Simulation summary

formula	space group	theory	result
Ni<sub>2</sub>PtFe<sub>2</sub>	#107	rSCAN	net moment 1.50 μB/atom
LiRbSO	#156	SevenNet-0 (machine-learned potential)	lowest optical phonon at the zone centre (negative if imaginary) 28.35 cm⁻¹